Calculated properties

| Crystal | Space group | System | Method | Largest lasting moment of a d shell in the paramagnet [μB] | Largest instantaneous moment of a d shell [μB] | Mass enhancement of the quasiparticles |
|---|---|---|---|---|---|---|
| tetragonal IrPd2 | I4/mmm | under an applied pressure of 12 GPa | PBEsol+DMFT | 0.054 | 0.768 | 1.055 |